Relaxed structures from a DFT study of the reaction Zr-O-H* + SiH3(NiPr2) → Zr-O-SiH3* + HNiPr2 (next cycle's ligand exchange; following O-H* + ZrCl4 → O-ZrCl3* + HCl and then O-ZrCl3* + H2O → O-ZrCl2(OH)* + HCl and then O-ZrCl2(OH)* + H2O → O-ZrCl(OH)2* + HCl and then O-ZrCl(OH)2* + H2O → O-Zr(OH)3* + HCl; the grafted Zr is bonded to one O and one OH of the surface) on α-cristobalite SiO2(101) with 4.9 single silanols per nm²

They can include metastable forms, forms that only their symmetry keeps from distorting, and reference structures, such as a clean host or a free molecule. Many lattices were held, and may come from another functional. Learned potentials proposed many of the starting structures, and made any amorphous part.

A slab (6 C, 35 H, 1 N, 67 O, 33 Si and 1 Zr atoms), relaxed in r2SCAN+rVV10 with the first 40 atoms held:
143
Lattice="12.8567 0 0 -2.0524 12.6918 0 0 0 27.5" pbc="T T F"
H 7.08 2.814 6
H 3.353 5.987 6
H -0.375 9.16 6
H 8.755 12.333 6
H 1.73 0.184 6.474
H 10.859 3.357 6.474
H 7.132 6.53 6.474
H 3.405 9.703 6.474
O 5.86 1.102 7.332
O 2.133 4.275 7.332
O 11.262 7.448 7.332
O 7.535 10.621 7.332
Si 6.589 2.542 7.355
Si 2.862 5.715 7.355
Si -0.866 8.888 7.355
Si 8.264 12.061 7.355
Si 2.254 0.294 7.843
O 9.266 0.518 7.774
Si 11.383 3.467 7.843
O 5.539 3.691 7.774
Si 7.656 6.64 7.843
O 1.812 6.864 7.774
Si 3.929 9.813 7.843
O 10.942 10.037 7.774
O 0 2.816 7.898
O 9.129 5.989 7.898
O 5.402 9.162 7.898
O 1.675 12.335 7.898
Si 5.232 0.017 8.345
O 2.383 1.84 8.29
Si 1.505 3.19 8.345
O 11.512 5.013 8.29
Si 10.634 6.363 8.345
O 7.785 8.186 8.29
Si 6.907 9.536 8.345
O 4.058 11.358 8.29
O 7.806 2.577 8.414
O 4.078 5.75 8.414
O 0.351 8.923 8.414
O 9.48 12.096 8.414
Si 9.109 1.722 8.845
Si 10.78 11.238 8.85
O 10.409 2.679 8.867
Si 5.377 4.891 8.855
O 6.681 5.846 8.866
Si 1.651 8.062 8.85
O 2.951 9.022 8.867
O -0.774 12.193 8.867
O 5.254 0.674 9.82
O 1.539 3.839 9.819
O 10.667 7.005 9.824
O 6.875 10.174 9.836
O 8.951 1.132 10.344
O 5.187 4.299 10.348
O 1.463 7.444 10.331
O 10.569 10.662 10.343
O 0.133 2.147 11.241
O 9.219 5.349 11.243
O 1.784 11.675 11.212
Si 4.596 0.41 11.268
Si 0.894 3.579 11.267
Si 10.009 6.764 11.274
O 5.5 8.496 11.318
Si 6.281 9.91 11.315
O -0.143 4.766 11.614
O 8.999 7.973 11.613
O 3.578 1.6 11.651
O 5.26 11.095 11.752
Si 9.461 1.371 11.859
Si 5.692 4.495 11.877
Si 1.974 7.653 11.854
Si -1.741 10.843 11.857
O -0.274 10.201 12.014
O 10.922 0.749 12.141
O 7.165 3.857 12.085
O 3.436 7.02 12.094
O 9.57 2.934 12.234
O 2.111 9.225 12.187
O 5.827 6.054 12.256
Si 1.264 10.595 12.312
O -1.611 12.406 12.251
O 5.778 0.423 12.378
Si 12.482 1.1 12.374
O 2.057 3.612 12.386
Si 8.695 4.291 12.353
O 11.173 6.757 12.398
Si 4.974 7.418 12.423
O 7.496 9.961 12.379
O 8.405 0.603 12.821
Si 3.363 2.742 12.792
Si -0.355 5.903 12.752
O 0.915 6.902 12.825
Si 8.809 9.096 12.77
O 10.098 10.068 12.844
Si 5.067 12.318 12.788
O 4.666 3.705 12.85
O -0.138 1.765 13.848
O 8.838 4.926 13.842
O 1.513 11.222 13.77
O 5.265 7.968 13.908
H 9.708 5.257 14.101
H 0.786 1.767 14.15
O 2.975 2.103 14.224
O -0.669 5.197 14.186
O 8.618 8.429 14.233
H 8.011 11.748 14.249
H -0.353 4.293 14.3
O 4.819 11.812 14.331
H 7.748 8.037 14.387
H 4.662 8.6 14.391
H 3.617 1.536 14.719
H 7.094 1.873 14.767
H 9.48 1.309 15.052
H 5.506 12.169 15.07
H 11.121 0.078 15.239
H 8.069 3.252 15.241
C 8.511 11.832 15.217
O 3.692 9.517 15.348
H 9.235 11.017 15.285
Zr 2.73 11.322 15.307
H 6.439 10.03 15.478
O 4.78 0.631 15.615
C 7.687 2.29 15.586
H 5.421 1.324 15.786
C 8.86 1.391 15.948
H 3.277 8.866 15.925
N 6.372 12.676 16.257
H 7.041 2.495 16.446
C 6.965 10.274 16.404
C 7.52 11.692 16.36
H 7.792 9.571 16.52
H 10.04 2.997 16.763
O 1.618 10.832 16.829
C 9.698 2.002 17.063
H 6.273 10.107 17.235
H 10.582 1.402 17.289
H 4.253 11.481 17.303
H 8.049 11.886 17.306
H 1.075 11.278 17.478
Si 5.295 12.485 17.649
H 6.669 1.056 17.991
H 9.112 2.119 17.982
H 6.034 11.981 18.831

A slab (6 C, 35 H, 1 N, 67 O, 33 Si and 1 Zr atoms), relaxed in r2SCAN+rVV10 with the first 40 atoms held:
143
Lattice="12.8567 0 0 -2.0524 12.6918 0 0 0 27.5" pbc="T T F"
H 7.08 2.814 6
H 3.353 5.987 6
H -0.375 9.16 6
H 8.755 12.333 6
H 1.73 0.184 6.474
H 10.859 3.357 6.474
H 7.132 6.53 6.474
H 3.405 9.703 6.474
O 5.86 1.102 7.332
O 2.133 4.275 7.332
O 11.262 7.448 7.332
O 7.535 10.621 7.332
Si 6.589 2.542 7.355
Si 2.862 5.715 7.355
Si -0.866 8.888 7.355
Si 8.264 12.061 7.355
Si 2.254 0.294 7.843
O 9.266 0.518 7.774
Si 11.383 3.467 7.843
O 5.539 3.691 7.774
Si 7.656 6.64 7.843
O 1.812 6.864 7.774
Si 3.929 9.813 7.843
O 10.942 10.037 7.774
O 0 2.816 7.898
O 9.129 5.989 7.898
O 5.402 9.162 7.898
O 1.675 12.335 7.898
Si 5.232 0.017 8.345
O 2.383 1.84 8.29
Si 1.505 3.19 8.345
O 11.512 5.013 8.29
Si 10.634 6.363 8.345
O 7.785 8.186 8.29
Si 6.907 9.536 8.345
O 4.058 11.358 8.29
O 7.806 2.577 8.414
O 4.078 5.75 8.414
O 0.351 8.923 8.414
O 9.48 12.096 8.414
Si 9.108 1.721 8.848
Si 10.779 11.238 8.849
O 10.409 2.678 8.867
Si 5.377 4.891 8.856
O 6.681 5.846 8.865
Si 1.652 8.062 8.85
O 2.951 9.023 8.865
O -0.775 12.193 8.867
O 5.248 0.683 9.814
O 1.538 3.838 9.819
O 10.668 7.007 9.824
O 6.879 10.175 9.832
O 8.95 1.135 10.349
O 5.188 4.301 10.35
O 1.472 7.443 10.33
O 10.564 10.659 10.341
O 0.127 2.154 11.248
O 9.218 5.347 11.233
O 1.79 11.695 11.229
Si 4.605 0.43 11.27
Si 0.893 3.585 11.269
Si 10.005 6.765 11.271
O 5.498 8.514 11.327
Si 6.275 9.931 11.312
O 3.579 1.619 11.647
O -0.143 4.776 11.611
O 8.993 7.971 11.612
O 5.267 11.127 11.727
Si 9.448 1.367 11.869
Si 5.687 4.506 11.879
Si 1.978 7.666 11.854
Si -1.741 10.842 11.852
O -0.271 10.207 12
O 7.16 3.867 12.096
O 3.438 7.033 12.109
O 10.917 0.756 12.152
O 9.558 2.932 12.246
O 5.828 6.067 12.247
O 2.115 9.239 12.173
O -1.62 12.406 12.246
Si 8.692 4.296 12.349
Si 1.263 10.606 12.316
O 5.797 0.467 12.365
Si 12.478 1.101 12.374
O 2.052 3.62 12.391
O 11.163 6.753 12.402
Si 4.978 7.432 12.433
O 7.5 9.98 12.369
Si -0.353 5.914 12.748
O 8.408 0.597 12.843
Si 3.36 2.751 12.796
O 0.91 6.919 12.819
Si 8.802 9.103 12.76
O 10.102 10.062 12.842
Si 5.053 12.308 12.819
O 4.66 3.721 12.856
O 8.849 4.947 13.833
O 1.494 11.205 13.788
O -0.134 1.753 13.856
O 5.281 7.973 13.918
H 0.796 1.763 14.144
H 9.713 5.316 14.061
O 2.974 2.107 14.227
O -0.657 5.209 14.187
O 8.589 8.444 14.228
H 8.069 11.759 14.229
H -0.313 4.316 14.306
O 4.784 11.796 14.319
H 7.71 8.064 14.364
H 4.664 8.579 14.429
H 3.624 1.557 14.737
H 7.311 1.962 14.684
H 9.644 1.376 15.048
H 11.232 0.069 15.188
H 9.298 11.003 15.238
Zr 2.872 11.359 15.192
C 8.596 11.838 15.183
H 5.553 1.319 15.328
H 8.214 3.344 15.262
O 3.716 9.487 15.363
H 5.902 12.435 15.437
H 6.41 10.131 15.538
O 4.856 0.703 15.568
C 7.836 2.363 15.556
C 9.014 1.484 15.933
H 3.284 8.898 15.991
N 8.553 0.065 16.254
C 7.637 11.723 16.349
H 7.137 2.511 16.382
C 7.019 10.336 16.423
H 7.823 9.6 16.46
H 10.191 3.049 16.778
O 1.972 11.031 16.931
C 9.835 2.059 17.071
H 10.71 1.449 17.303
H 6.393 10.189 17.308
H 8.158 11.947 17.286
H 4.427 11.576 17.454
H 1.536 11.71 17.451
Si 5.433 12.613 17.743
H 6.859 1.218 18.032
H 9.238 2.184 17.981
H 6.331 12.211 18.842

A slab (6 C, 35 H, 1 N, 67 O, 33 Si and 1 Zr atoms), relaxed in r2SCAN+rVV10 with the first 40 atoms held:
143
Lattice="12.8567 0 0 -2.0524 12.6918 0 0 0 27.5" pbc="T T F"
H 7.08 2.814 6
H 3.353 5.987 6
H -0.375 9.16 6
H 8.755 12.333 6
H 1.73 0.184 6.474
H 10.859 3.357 6.474
H 7.132 6.53 6.474
H 3.405 9.703 6.474
O 5.86 1.102 7.332
O 2.133 4.275 7.332
O 11.262 7.448 7.332
O 7.535 10.621 7.332
Si 6.589 2.542 7.355
Si 2.862 5.715 7.355
Si -0.866 8.888 7.355
Si 8.264 12.061 7.355
Si 2.254 0.294 7.843
O 9.266 0.518 7.774
Si 11.383 3.467 7.843
O 5.539 3.691 7.774
Si 7.656 6.64 7.843
O 1.812 6.864 7.774
Si 3.929 9.813 7.843
O 10.942 10.037 7.774
O 0 2.816 7.898
O 9.129 5.989 7.898
O 5.402 9.162 7.898
O 1.675 12.335 7.898
Si 5.232 0.017 8.345
O 2.383 1.84 8.29
Si 1.505 3.19 8.345
O 11.512 5.013 8.29
Si 10.634 6.363 8.345
O 7.785 8.186 8.29
Si 6.907 9.536 8.345
O 4.058 11.358 8.29
O 7.806 2.577 8.414
O 4.078 5.75 8.414
O 0.351 8.923 8.414
O 9.48 12.096 8.414
Si 9.108 1.721 8.848
Si 10.779 11.238 8.849
O 10.409 2.678 8.867
Si 5.377 4.89 8.856
O 6.681 5.846 8.865
Si 1.652 8.062 8.85
O 2.951 9.023 8.866
O -0.775 12.193 8.867
O 5.246 0.685 9.813
O 1.538 3.837 9.82
O 10.667 7.008 9.824
O 6.879 10.173 9.833
O 8.949 1.135 10.349
O 1.47 7.443 10.33
O 10.562 10.66 10.34
O 5.189 4.304 10.351
O 9.218 5.346 11.232
O 1.79 11.696 11.227
Si 4.605 0.432 11.269
O 0.127 2.155 11.25
Si 0.893 3.586 11.27
Si 10.004 6.765 11.27
O 5.497 8.513 11.33
Si 6.275 9.93 11.312
O -0.143 4.777 11.611
O 8.99 7.97 11.614
O 3.578 1.619 11.651
O 5.265 11.126 11.724
Si 9.447 1.365 11.869
Si 5.687 4.508 11.881
Si 1.976 7.666 11.854
Si -1.742 10.843 11.851
O -0.272 10.207 11.998
O 7.159 3.87 12.1
O 3.435 7.032 12.11
O 10.916 0.755 12.153
O 9.556 2.931 12.248
O 2.114 9.24 12.172
O -1.62 12.406 12.247
Si 8.693 4.297 12.35
O 5.825 6.068 12.254
Si 1.262 10.607 12.313
O 5.798 0.47 12.362
Si 12.477 1.101 12.375
O 2.051 3.621 12.393
O 11.162 6.754 12.402
Si 4.974 7.433 12.436
O 7.499 9.98 12.371
Si -0.355 5.915 12.748
O 8.408 0.594 12.842
Si 3.359 2.752 12.798
O 0.908 6.92 12.82
Si 8.801 9.103 12.761
O 10.101 10.063 12.842
Si 5.051 12.306 12.816
O 4.66 3.721 12.858
O 8.855 4.95 13.832
O 1.491 11.206 13.784
O -0.136 1.752 13.858
O 5.272 7.976 13.921
H 0.793 1.762 14.146
H 9.723 5.311 14.059
O 2.974 2.111 14.231
O -0.661 5.209 14.186
O 8.592 8.446 14.23
H 8.066 11.768 14.233
H -0.315 4.317 14.306
O 4.777 11.795 14.315
H 7.715 8.059 14.365
H 4.654 8.58 14.431
H 3.628 1.566 14.744
H 7.334 1.988 14.652
H 9.646 1.388 15.059
H 11.224 0.078 15.197
H 5.573 1.283 15.215
H 9.291 11.013 15.249
Zr 2.863 11.361 15.193
C 8.589 11.847 15.19
H 8.209 3.363 15.285
O 3.701 9.486 15.375
H 5.893 12.446 15.432
C 7.831 2.373 15.547
H 6.403 10.14 15.529
O 4.877 0.714 15.554
C 9.004 1.495 15.936
H 3.268 8.887 15.993
N 8.54 0.075 16.251
H 7.105 2.496 16.354
C 7.005 10.344 16.418
C 7.623 11.732 16.351
H 7.809 9.609 16.462
H 10.174 3.056 16.796
O 1.931 11.085 16.919
C 9.811 2.068 17.085
H 10.681 1.455 17.33
H 6.371 10.197 17.298
H 8.139 11.954 17.291
H 4.408 11.585 17.441
H 1.541 11.777 17.457
Si 5.411 12.624 17.734
H 6.837 1.228 18.025
H 9.202 2.196 17.987
H 6.303 12.214 18.836

A slab (6 C, 35 H, 1 N, 67 O, 33 Si and 1 Zr atoms), relaxed in r2SCAN+rVV10 with the first 40 atoms held:
143
Lattice="12.8567 0 0 -2.0524 12.6918 0 0 0 27.5" pbc="T T F"
H 7.08 2.814 6
H 3.353 5.987 6
H -0.375 9.16 6
H 8.755 12.333 6
H 1.73 0.184 6.474
H 10.859 3.357 6.474
H 7.132 6.53 6.474
H 3.405 9.703 6.474
O 5.86 1.102 7.332
O 2.133 4.275 7.332
O 11.262 7.448 7.332
O 7.535 10.621 7.332
Si 6.589 2.542 7.355
Si 2.862 5.715 7.355
Si -0.866 8.888 7.355
Si 8.264 12.061 7.355
Si 2.254 0.294 7.843
O 9.266 0.518 7.774
Si 11.383 3.467 7.843
O 5.539 3.691 7.774
Si 7.656 6.64 7.843
O 1.812 6.864 7.774
Si 3.929 9.813 7.843
O 10.942 10.037 7.774
O 0 2.816 7.898
O 9.129 5.989 7.898
O 5.402 9.162 7.898
O 1.675 12.335 7.898
Si 5.232 0.017 8.345
O 2.383 1.84 8.29
Si 1.505 3.19 8.345
O 11.512 5.013 8.29
Si 10.634 6.363 8.345
O 7.785 8.186 8.29
Si 6.907 9.536 8.345
O 4.058 11.358 8.29
O 7.806 2.577 8.414
O 4.078 5.75 8.414
O 0.351 8.923 8.414
O 9.48 12.096 8.414
Si 9.104 1.719 8.852
O 10.409 2.673 8.869
Si 5.377 4.889 8.851
O 6.68 5.846 8.868
Si 1.654 8.066 8.856
O 2.954 9.024 8.867
Si 10.781 11.24 8.855
O -0.773 12.196 8.867
O 5.267 0.691 9.802
O 1.538 3.824 9.831
O 10.637 6.999 9.832
O 6.895 10.178 9.825
O 8.904 1.138 10.348
O 5.177 4.278 10.335
O 1.479 7.497 10.36
O 10.597 10.69 10.365
Si 4.588 0.443 11.233
O 0.032 2.196 11.236
O 1.761 11.713 11.21
Si 0.855 3.594 11.268
O 9.177 5.379 11.292
Si 9.976 6.793 11.29
O 5.472 8.543 11.315
Si 6.25 9.962 11.289
O 3.54 1.635 11.543
O -0.135 4.823 11.599
O 8.987 8.021 11.633
O 5.224 11.169 11.619
Si 9.365 1.361 11.882
Si 5.654 4.509 11.865
Si 1.953 7.722 11.896
Si 11.083 10.909 11.896
O 10.837 0.747 12.146
O 7.116 3.875 12.127
O -0.296 10.313 12.137
O 5.787 6.074 12.192
O 3.416 7.105 12.175
O 9.498 2.928 12.251
O 2.063 9.293 12.26
O -1.67 12.482 12.279
O 5.748 0.508 12.351
Si 12.378 1.151 12.369
O 1.995 3.566 12.422
Si 8.65 4.302 12.385
O 11.151 6.783 12.405
Si 4.981 7.455 12.422
O 7.45 10.024 12.37
Si 1.256 10.689 12.369
Si 3.344 2.723 12.727
O 4.594 3.742 12.829
Si -0.37 5.939 12.754
O 0.884 6.956 12.845
Si 8.758 9.157 12.778
Si 4.975 12.284 12.774
O 8.321 0.589 12.851
O 10.046 10.135 12.861
O -0.284 1.857 13.837
O 1.581 11.382 13.797
O 8.806 4.914 13.882
O 5.369 7.963 13.901
H 3.176 0.961 14.068
O 3.118 1.925 14.139
H 9.65 5.324 14.113
H 0.622 1.851 14.175
H -0.477 4.256 14.218
O -0.659 5.202 14.177
O 8.523 8.503 14.24
O 4.641 11.636 14.198
H 7.62 8.181 14.381
H 4.72 8.486 14.447
H 7.913 11.986 14.391
H 6.816 2.057 14.705
H 9.211 1.622 15.109
H 10.895 0.463 15.35
H 7.681 3.481 15.252
Zr 2.899 11.114 15.282
O 3.633 9.245 15.358
C 8.362 12.176 15.37
H 5.652 12.56 15.439
H 9.146 11.429 15.517
C 7.335 2.495 15.565
H 6.359 10.284 15.631
H 5.48 1.054 15.884
H 3.186 8.619 15.936
C 8.55 1.677 15.977
O 5.533 0.204 16.338
N 8.181 0.233 16.286
H 6.638 2.646 16.395
C 7.338 12.018 16.483
C 6.866 10.574 16.557
H 7.736 9.924 16.674
O 1.652 10.771 16.738
H 9.574 3.334 16.838
C 9.29 2.322 17.134
H 10.201 1.783 17.398
H 6.197 10.396 17.4
H 7.768 12.306 17.445
H 1.365 10.911 17.638
Si 6.909 0.066 17.71
H 4.238 11.41 17.878
H 8.66 2.393 18.024
H 6.33 1.311 18.275
H 5.982 12.578 18.708

A slab (6 C, 35 H, 1 N, 67 O, 33 Si and 1 Zr atoms), relaxed in r2SCAN+rVV10 with the first 40 atoms held:
143
Lattice="12.8567 0 0 -2.0524 12.6918 0 0 0 27.5" pbc="T T F"
H 7.08 2.814 6
H 3.353 5.987 6
H -0.375 9.16 6
H 8.755 12.333 6
H 1.73 0.184 6.474
H 10.859 3.357 6.474
H 7.132 6.53 6.474
H 3.405 9.703 6.474
O 5.86 1.102 7.332
O 2.133 4.275 7.332
O 11.262 7.448 7.332
O 7.535 10.621 7.332
Si 6.589 2.542 7.355
Si 2.862 5.715 7.355
Si -0.866 8.888 7.355
Si 8.264 12.061 7.355
Si 2.254 0.294 7.843
O 9.266 0.518 7.774
Si 11.383 3.467 7.843
O 5.539 3.691 7.774
Si 7.656 6.64 7.843
O 1.812 6.864 7.774
Si 3.929 9.813 7.843
O 10.942 10.037 7.774
O 0 2.816 7.898
O 9.129 5.989 7.898
O 5.402 9.162 7.898
O 1.675 12.335 7.898
Si 5.232 0.017 8.345
O 2.383 1.84 8.29
Si 1.505 3.19 8.345
O 11.512 5.013 8.29
Si 10.634 6.363 8.345
O 7.785 8.186 8.29
Si 6.907 9.536 8.345
O 4.058 11.358 8.29
O 7.806 2.577 8.414
O 4.078 5.75 8.414
O 0.351 8.923 8.414
O 9.48 12.096 8.414
Si 5.375 4.892 8.842
Si 1.653 8.062 8.849
Si 9.105 1.719 8.86
O 10.41 2.673 8.868
O 6.68 5.845 8.868
O 2.95 9.025 8.866
Si 10.781 11.236 8.859
O -0.775 12.195 8.866
O 5.249 0.676 9.822
O 1.501 3.843 9.818
O 10.707 7.019 9.814
O 6.891 10.186 9.824
O 5.155 4.288 10.325
O 1.497 7.426 10.325
O 8.907 1.18 10.374
O 10.602 10.657 10.359
O 9.242 5.352 11.187
Si 4.619 0.45 11.287
O 0.149 2.168 11.318
Si 0.87 3.616 11.28
Si 10.038 6.769 11.251
O 5.482 8.546 11.309
Si 6.275 9.959 11.299
O 1.78 11.731 11.278
O -0.167 4.801 11.635
O 9.01 7.969 11.568
O 3.595 1.651 11.657
O 5.27 11.163 11.687
Si 5.71 4.52 11.822
Si 1.998 7.672 11.846
Si 9.407 1.371 11.907
Si -1.747 10.845 11.892
O 7.177 3.876 12.004
O 10.883 0.753 12.097
O 3.46 7.045 12.136
O 2.13 9.251 12.128
O -0.262 10.249 12.1
O 5.869 6.082 12.165
O 9.533 2.937 12.319
O 2.085 3.714 12.346
Si 8.703 4.32 12.313
O -1.662 12.411 12.279
O 5.803 0.514 12.393
Si 12.425 1.103 12.405
O 11.171 6.763 12.404
Si 5.011 7.436 12.395
O 7.492 9.973 12.362
Si 1.292 10.615 12.356
Si 3.367 2.828 12.742
Si 8.784 9.077 12.735
O 4.69 3.768 12.845
Si -0.334 5.946 12.781
O 0.933 6.947 12.822
Si 5.04 12.289 12.837
O 8.376 0.597 12.885
O 10.087 10.028 12.853
O 8.918 5.01 13.777
O 1.634 11.151 13.833
O 12.558 1.732 13.898
H 8.831 5.971 13.861
O 5.384 7.92 13.892
O 8.474 8.282 14.129
H 0.595 1.934 14.201
O 2.985 2.24 14.214
H 6.556 2.845 14.326
O -0.444 5.299 14.262
H 7.521 8.239 14.317
O 4.661 11.67 14.264
H 11.681 4.69 14.406
H 4.723 8.42 14.448
H 3.47 1.472 14.564
H 5.51 0.913 14.703
H 8.082 3.312 15.06
H 5.546 5.183 15.107
C 7.124 2.836 15.262
Zr 2.975 11.03 15.283
O 4.881 0.69 15.411
O 3.623 9.127 15.374
H 7.35 1.802 15.543
H 7.209 5.454 15.616
H 4.559 2.953 15.767
C 6.241 5.076 15.947
H 3.165 8.468 15.903
C 6.4 3.616 16.351
H 2.426 3.146 16.515
N 5.086 2.942 16.645
H 5.902 5.715 16.764
O 1.711 10.914 16.769
Si 5.476 0.929 17.027
H 3.949 12.134 16.977
H 6.985 3.547 17.274
H 4.185 4.719 17.293
C 2.788 3.144 17.546
C 4.212 3.676 17.625
H 1.422 11.153 17.648
H 6.736 1.402 17.651
H 2.705 2.13 17.942
H 4.365 0.753 17.973
H 2.13 3.79 18.13
C 4.785 3.629 19.03
H 5.782 4.069 19.084
H 4.838 2.605 19.408
H 4.134 4.198 19.699

A slab (6 C, 35 H, 1 N, 67 O, 33 Si and 1 Zr atoms), relaxed in r2SCAN+rVV10 with the first 40 atoms held:
143
Lattice="12.8567 0 0 -2.0524 12.6918 0 0 0 27.5" pbc="T T F"
H 7.08 2.814 6
H 3.353 5.987 6
H -0.375 9.16 6
H 8.755 12.333 6
H 1.73 0.184 6.474
H 10.859 3.357 6.474
H 7.132 6.53 6.474
H 3.405 9.703 6.474
O 5.86 1.102 7.332
O 2.133 4.275 7.332
O 11.262 7.448 7.332
O 7.535 10.621 7.332
Si 6.589 2.542 7.355
Si 2.862 5.715 7.355
Si -0.866 8.888 7.355
Si 8.264 12.061 7.355
Si 2.254 0.294 7.843
O 9.266 0.518 7.774
Si 11.383 3.467 7.843
O 5.539 3.691 7.774
Si 7.656 6.64 7.843
O 1.812 6.864 7.774
Si 3.929 9.813 7.843
O 10.942 10.037 7.774
O 0 2.816 7.898
O 9.129 5.989 7.898
O 5.402 9.162 7.898
O 1.675 12.335 7.898
Si 5.232 0.017 8.345
O 2.383 1.84 8.29
Si 1.505 3.19 8.345
O 11.512 5.013 8.29
Si 10.634 6.363 8.345
O 7.785 8.186 8.29
Si 6.907 9.536 8.345
O 4.058 11.358 8.29
O 7.806 2.577 8.414
O 4.078 5.75 8.414
O 0.351 8.923 8.414
O 9.48 12.096 8.414
Si 5.376 4.894 8.847
Si 1.652 8.062 8.848
Si 9.107 1.721 8.856
O 10.41 2.675 8.869
O 6.682 5.846 8.868
O 2.951 9.024 8.867
Si 10.778 11.235 8.855
O -0.775 12.191 8.868
O 5.257 0.671 9.823
O 1.512 3.816 9.834
O 10.695 7.008 9.821
O 6.907 10.175 9.831
O 5.156 4.323 10.341
O 1.481 7.427 10.322
O 10.562 10.649 10.347
O 8.922 1.169 10.369
O 9.242 5.329 11.208
O 1.752 11.693 11.201
Si 4.586 0.414 11.266
O 0.133 2.138 11.31
Si 0.888 3.574 11.302
Si 10.041 6.74 11.263
O 5.506 8.495 11.291
Si 6.29 9.908 11.295
O 3.588 1.619 11.648
O 9.007 7.936 11.596
O -0.14 4.769 11.659
O 5.272 11.101 11.697
Si 1.985 7.666 11.841
Si 9.423 1.364 11.899
Si 5.696 4.515 11.851
Si 11.097 10.818 11.869
O 7.168 3.872 12.005
O -0.283 10.19 12.022
O 10.886 0.732 12.124
O 3.448 7.033 12.111
O 2.128 9.244 12.132
O 9.527 2.92 12.327
Si 8.691 4.301 12.335
O 5.848 6.069 12.264
Si 1.258 10.598 12.299
O -1.656 12.377 12.27
O 5.762 0.422 12.386
Si 12.439 1.075 12.41
O 2.075 3.618 12.399
O 11.179 6.733 12.408
Si 4.986 7.431 12.409
O 7.484 9.936 12.386
Si 3.384 2.756 12.79
O 4.679 3.739 12.842
Si -0.322 5.921 12.794
O 0.927 6.945 12.823
Si 8.792 9.051 12.754
Si 5.036 12.293 12.759
O 8.37 0.572 12.852
O 10.087 10.012 12.853
O 8.903 4.969 13.804
O 1.53 11.192 13.758
O -0.259 1.69 13.904
H 8.823 5.927 13.905
O 5.301 8.015 13.885
H 0.643 1.836 14.22
O 3.08 2.131 14.246
O 8.502 8.287 14.168
O 4.687 11.649 14.247
O -0.427 5.296 14.282
H 6.419 2.789 14.351
H 11.758 4.621 14.422
H 7.556 8.211 14.363
H 4.667 8.571 14.416
H 5.244 10.919 14.554
H 3.657 1.437 14.669
H 8.015 3.051 15.065
C 7.016 2.66 15.258
H 5.669 5.124 15.284
H 7.108 1.591 15.453
O 3.805 9.501 15.473
Zr 2.551 11.15 15.453
O 4.605 0.505 15.635
H 4.539 2.833 15.827
H 7.352 5.227 15.798
C 6.355 4.912 16.111
H 3.583 8.848 16.146
C 6.396 3.42 16.421
H 2.388 3.108 16.584
O 1.172 10.468 16.613
N 5.044 2.837 16.716
H 0.248 10.23 16.684
H 6.068 5.522 16.969
Si 5.244 0.785 17.134
H 4.184 4.674 17.249
H 3.48 11.863 17.243
H 7.001 3.249 17.319
H 6.653 1.055 17.504
C 2.762 3.145 17.61
C 4.197 3.652 17.645
H 2.667 2.151 18.051
H 2.125 3.83 18.176
H 4.332 0.813 18.294
C 4.783 3.684 19.046
H 5.79 4.107 19.059
H 4.822 2.685 19.483
H 4.154 4.308 19.685
